DFT results

Q: What does r²SCAN give for an O atom (bonded to 2 In and 1 Ga; 3.30 Å from the defect) (the higher in shift of 2 such) at an O vacancy (charge 0; the missing O was bonded to 2 In and 1 Ga; nearest metals In at 1.5 Å, Ga at 1.7 Å, Zn at 2.5 Å, In at 2.7 Å and Ga at 3.0 Å) in InGaZnO4 in a low-density amorphous state at 4.75 g/cm³ (remark: not checked against measurements; a learned potential made the glass; includes a lasting rearrangement of the glass; with the core hole its sign may differ)?
A: The O 1s binding energy shift without final-state effects, relative to the O average in the defect-free film is -0.08 eV and the O 1s binding energy shift without final-state effects, relative to the same atom in the absence of the defect is 0.39 eV.